Simulation summary

[HSE06] germanium, Mn substitutional: distance from the Mn atom to its nearest neighbour, Ge (charge 0) = 2.47 Å, displacement of the Mn atom from the lattice site (charge 0) = 0.07 Å, distance from the Mn atom to its nearest neighbour, Ge (charge -1) = 2.45 Å, displacement of the Mn atom from the lattice site (charge -1) = 0.09 Å, distance from the Mn atom to its nearest neighbour, Ge (charge -2) = 2.42 Å, displacement of the Mn atom from the lattice site (charge -2) = 0.13 Å